DFT results

HSE06 run on 4% biaxially tensile-strained free-standing ML 2H-WSe2 containing one Re_W defect (remark: such sites, shapes and spins missed their lab check) finished: net spin magnetic moment (q = +1) = 0.0 μB, distance from Re to the nearest Se atom, charge state q = +1 = 2.53 Å, Q_B(Re) at q = +1 = 0.70 e, net spin magnetic moment (q = 0) = 1 μB, distance from Re to the nearest Se atom, charge state q = 0 = 2.52 Å, Q_B(Re) at q = 0 = 0.73 e
PBE0-D3(BJ)//ωB97X-D3(BJ) run on gas-phase dissociative ionization e⁻ + Ru(CO)4(PMe3) → Ru(CO)4 + PMe3⁺ + 2 e⁻ (remark: not checked against measurements) finished: thermochemical threshold at 0 K = 9.60 eV
r²SCAN with semicore states run on InGaZnO4 in the amorphous state, O atom (bonded to 2 In and 1 Ga at 1.85 to 2.13 Å), pristine structure from quench run 5 (remark: such values missed their lab check; a learned potential made the glass) finished: ¹⁷O C_Q = 5.09 MHz
optB88-vdW//rev-vdW-DF2 run on H2* dissociation to 2 H* on Mo(321) pre-covered with 10.8 O atoms/nm², slab cell with a surface area of 1.11 nm² (remark: the same calculation in rev-vdW-DF2 missed its lab check on clean surfaces' barriers) finished: activation barrier for the back reaction starting from separately adsorbed products = 1.30 eV, transition-state energy referenced to the vapour-phase reactant = -0.27 eV, ΔE_a,app (covered − clean), with gas-phase reference states = 0.08 eV
r²SCAN+rVV10 run on (0001) surface of β-Si3N4 covered with NH2 (6.0 nm⁻²) and NH (6.0 nm⁻²), reaction N-SiH2I* + H → N-SiHI* + H2 (hydrogen abstraction by a radical; following N-H* + SiH2I2 → N-SiH2I* + HI; the grafted Si is bonded to one NH of the surface), A_cell = 1.50 nm² (remark: no other adsorption site was searched) finished: ΔE_ZPE for reactant adsorption before reaction = 0.02 eV
one-shot HSE06 on r²SCAN+rVV10 orbitals and geometries run on unsupported (-101) nanosheet comprising 8 cationic layers of m-Hf0.5Zr0.5O2 (P21/c), hafnium planes alternating with zirconium planes, each surface having 2 oxygen atom(s) per 35 Å² cell replaced with 2 fluorine atoms apiece (remark: not checked against measurements; the k-mesh can miss a band edge) finished: energy from the valence band maximum to the vacuum level (average of both surfaces) = 9.98 eV, mean of the top- and bottom-surface EAs = 4.39 eV, calculated E_gap (counting any surface states) = 5.59 eV
LDA on PBEsol geometries run on Cu (Fm-3m), randomly placed interstitial C atoms, 12.0 per 100 lattice sites finished: DOS at E_F = 0.32 states/(eV atom)
HSE06 + transition-state theory with a kT/h prefactor run on dangling bond on a Si atom back-bonded to three Si, near the interface between SiO2 and Si-strained Si0.75Ge0.25(001), 0.8 Å into the Si0.75Ge0.25 from interface 2, total charge 0, reaction: Si• + HF → Si-F + H (remark: one path at one site in one model; the released atom ends up bonded, not free; the products have a lower arrangement; not checked against measurements) finished: log10 of the ZPE-corrected reverse rate constant in s⁻¹ at 125 °C = -3.5, log10 of the ZPE-corrected reverse rate constant in s⁻¹ at 400 °C = 3.5
DD-PBE0 on HSE06 geometries run on AlN, H-H pair (H_i–H_i), charge -1, spin 1/2, about C3v symmetry, nucleus: Al with 4 N at 1.88 to 1.89 Å, 3.83 Å from the atom with the most spin, mean of 3 alike (remark: this charge is never the stable one; the isotropic part lacks core polarization) finished: ²⁷Al isotropic hyperfine coupling constant = 2.88 MHz, axial part b of the aluminum-27 hyperfine interaction (A∥ = A_iso + 2b) = 0.55 MHz
ωB97M-V/SMD//B3LYP-D4 run on aqueous cleavage of the Si-H bond of Si(SiH3)(CH3)(OH)-H (a cluster model of silicon with carbon) by HF, 3 additional explicit water molecules, 1 M etchant, associative mechanism (remark: this method missed its lab check) finished: electronic energy change on forming the reactant complex from the isolated reactants = -30.2 kJ mol⁻¹, electronic energy of the first transition state (Si–F bond formation with 2 hydrogen transfers) with respect to the isolated reactants = 14.7 kJ mol⁻¹, ΔE_el(separated reactants → intermediate adduct) = 10.0 kJ mol⁻¹, electronic energy of TS2 (Si–H bond cleavage and H transfer) relative to separated reactants = 26.1 kJ mol⁻¹, electronic energy change from the isolated reactants to the product complex = -112.2 kJ mol⁻¹
ωB97M-V/C-PCM//B3LYP-D4 run on aqueous acid attack by H3O⁺ on cluster-modeled SiO2 (Si(OSiH3)3-OH) with hydrolytic Si-O bond rupture, 3 additional explicit water molecules, 1 M etchant, associative mechanism (remark: this method missed its lab check; in ωB97M-V/SMD it lies below a neighboring minimum, so is no barrier from that side; probably too high, as the hydronium must stay beside the bond) finished: relative Gibbs energy of TS1 (Si-O formation, 25 °C, separated reactants taken as zero) = 72.4 kJ mol⁻¹
HSE06 run on monoclinic HfO2 (#14), Cu on the Hf site, charge +1, spin 1, about C1 symmetry, nucleus: O with 3 Hf at 2.03 to 2.17 Å, 2.82 Å from the atom with the most spin (remark: a lower, rearranged state exists; the ground state is unsure) finished: smallest-magnitude principal value of the ¹⁷O hyperfine tensor = 0.28 MHz, oxygen-17 hyperfine interaction tensor eigenvalue with the middle absolute value = -0.41 MHz, oxygen-17 hyperfine interaction tensor eigenvalue farthest from zero = -7.56 MHz, A_iso^core(¹⁷O) = 2.03 MHz
rev-vdW-DF2 run on AlH2(N(CH3)3) adsorbed on Al-terminated γ-TiAl(110) (remark: this method missed its lab check) finished: formation energy referenced to solid Al and gas-phase CH4, NH3 and H2 = 1.02 eV
PBEsol run on polar orthorhombic (Pca2_1) Hf0.5Zr0.5O2, La on 12.5% of cation sites, Si on 6.25% of cation sites, compensating O vacancies on 3.12% of O sites, fully relaxed (zero stress), one Hf13Zr13La4Si2O62 SQS realization, single ferroelectric domain, Voigt axes 1 ∥ long lattice vector and 3 ∥ P counted from fluorite (remark: not checked against measurements) finished: piezoelectric stress coefficient e31 = -0.53 C/m², piezoelectric stress coefficient e32 = -0.93 C/m², piezoelectric stress coefficient e15 = 0.05 C/m², piezoelectric stress coefficient e24 = 0.53 C/m²
HSE06-D3(BJ)//r²SCAN+rVV10 run on hydrogen-covered germanium (110) surface, neutral P atom on Ge's site, in-plane supercell area 1.36 nm² (remark: r2SCAN+rVV10 missed its lab check; its electronic state is in doubt) finished: ΔE_seg(L6→L1, the top layer), negative for favourable segregation = -0.12 eV, segregation energy from the sixth atomic layer to the second atomic layer, negative if favourable = -0.04 eV, total-energy difference E_3rd layer − E_6th layer = 0.01 eV, energy change on moving the atom from the sixth to the fourth layer = 0.00 eV, segregation energy from the sixth atomic layer to the top atomic layer, with that site's H gone to the gas as ½ H2 (negative if favourable) = -1.30 eV
HSE06 ΔSCF on r²SCAN+rVV10 geometries run on dimerized Si(100) (2×1) fully covered by OH/H pairs, one per dimer, with the OH groups in line along one side of the row, C atom (in C5H2F6O2; bonded to O and 2 C, and to Si of the surface) of reacted hexafluoroacetylacetone (enol) (inserted into a surface Si-Si bond), θ = 0.85 nm⁻² (remark: not checked against measurements; other products may be lower) finished: XPS chemical shift of C 1s referenced to C bound to O and 2 C in gaseous Hhfac, with bond lengths to heavy atoms of 1.31, 1.36 and 1.52 Å = -3.07 eV
r2SCAN run on m-ZrO2, Mn interstitial (remark: this charge state isn't settled) finished: Bader charge of the Mn atom in charge state +1 = 1.00 e
transition-state theory on r²SCAN+rVV10 run on bare Co(0001) slab, reaction [C5H7O2]* + MoO2Cl2 → Cl* + [C5H7O2]MoO2Cl* at a full inhibitor layer of acetylacetone (enol) (bound by Hacac → C5H7O2* + ½ H2; 2.7 per nm²), in-plane cell area 1.47 nm², pressure of the gas 10 Pa (remark: not checked against measurements; a structure isn't fully relaxed; from a constrained structure, not a true saddle; the adsorbed precursor is ionized, so this holds only at about one per cell; with estimated vibrations) finished: log10 A (s⁻¹), reaction from the adsorbed state, 400 °C = 12.4, decadic logarithm of the rate coefficient in s⁻¹ for reaction out of the adsorbed state at 400 °C = 6.8
ωB97M-V/SMD//B3LYP-D4 with no outer waters run on aqueous half-reaction [MoO2Cl2(OH)]²⁻ + H2O + H⁺ + e⁻ ⇌ [MoCl2(OH)4]²⁻ (remark: this method missed its lab check; the method's mean absolute error on like measurements is 0.49 V) finished: standard reduction potential vs. SHE = -0.09 V
r²SCAN ΔSCF run on orthorhombic Hf0.5Zr0.5O2 between W(001) electrodes with 6.0 more O per nm², added Cl atom (bonded to 2 W at 2.44 to 2.50 Å and 1 Zr at 2.49 Å; 1.5 Å into the orthorhombic Hf0.5Zr0.5O2 from the electrode's outer plane that the polarization points towards) at Cl on O's site (1.5 Å into the orthorhombic Hf0.5Zr0.5O2 from the electrode's outer plane that the polarization points towards) in a stack (remark: atoms' shifts narrowly missed their lab check; one small model of the interface; the stack has a lower, rebuilt form; includes a wider rearrangement of the stack; the oxide's binding energies are probably too high) finished: Cl 2p3/2 BE (vs. E_F, calibrated to one measured line) = 199.64 eV
rev-vdW-DF2//r²SCAN+rVV10 run on a-Al2O3 with a surface OH coverage of 7.2 per nm², reaction MoO2Br2 → MoO2Br* + Br* at a full inhibitor layer of acetylacetone (enol) (bound by Hacac + OH* → C5H7O2* + H2O; 3.6 per nm²), less one molecule per cell,, in-plane cell area 1.11 nm² (remark: not checked against measurements; a product has no bond to the surface, and might desorb; one patch of a glass that a learned potential made; the slab has a lower form) finished: energy of the adsorbed products relative to the separated reactants = -1.05 eV
HSE06 run on N_S in free-standing puckered monolayer GeS (remark: such values missed their lab check) finished: charge-state transition level (+1/0) referenced to the VBM = 0.22 eV, charge-state transition level (+1/0) under the CBM = 2.23 eV, absolute (+1/0) transition level (vacuum level = 0) = -5.37 eV, charge-state transition level (0/-1) referenced to the VBM = 0.95 eV, charge-state transition level (0/-1) under the CBM = 1.50 eV, absolute (0/-1) transition level (vacuum level = 0) = -4.64 eV
scalar-relativistic MP2 run on an isolated pair of neutral Ne and Kr atoms, lowest electronic state found, relative to the separate atoms (remark: the same calculation in r2SCAN missed its lab check on noble gases' repulsion below 80 eV) finished: potential energy of interaction with the atoms 0.45 Å apart = 1010.0 eV, potential energy of interaction with the atoms 0.5 Å apart = 756.3 eV, potential energy of interaction with the atoms 0.6 Å apart = 446.0 eV, potential energy of interaction with the atoms 0.7 Å apart = 264.7 eV, potential energy of interaction with the atoms 0.8 Å apart = 158.9 eV, potential energy of interaction with the atoms 0.9 Å apart = 99.01 eV
scalar-relativistic r²SCAN run on isolated system of one neutral chromium atom and one neutral cobalt atom, lowest electronic state found, head-on collision, vs. center-of-mass energy (remark: not checked against measurements; r2SCAN's free Co atom has a configuration that isn't the lowest in CCSD(T)) finished: minimum interatomic separation R_min in a collision at 1 eV = 1.635 Å, minimum interatomic separation R_min in a collision at 3 eV = 1.481 Å, minimum interatomic separation R_min in a collision at 10 eV = 1.289 Å, minimum interatomic separation R_min in a collision at 30 eV = 1.109 Å, minimum interatomic separation R_min in a collision at 100 eV = 0.897 Å